Within PBE0-D3(BJ)//ωB97X-D3(BJ), the gas-phase dissociative electron attachment e⁻ + ZnH(SMe) → Zn(SMe) + H⁻ (remark: not checked against measurements) is found to have a thermochemical reaction threshold ΔE(0 K) of 2.57 eV.
Within B2GP-PLYP-D3(BJ)//ωB97X-D3(BJ), the electron-induced loss of a singly charged oxygen cation from gas-phase AlOCl2 leaving neutral AlCl2 and 2 free electrons (remark: not checked against measurements) is found to have a thermochemical reaction threshold ΔE(0 K) of 18.14 eV.
the gas-phase dissociative ionization e⁻ + GeMe(OH)2 → GeMe(OH)⁺ + OH + 2 e⁻ was studied in CCSD(T)//ωB97X-D3(BJ) (remark: not checked against measurements), where its thermochemical reaction threshold ΔE(0 K) equals 11.28 eV.
Within r2SCAN-D4//ωB97X-D3(BJ), the gas-phase dissociative ionization e⁻ + Rh(CO)(PMe3) → Rh(PMe3)⁺ + CO + 2 e⁻ (remark: not checked against measurements) is found to have a thermochemical reaction threshold ΔE(0 K) of 8.13 eV.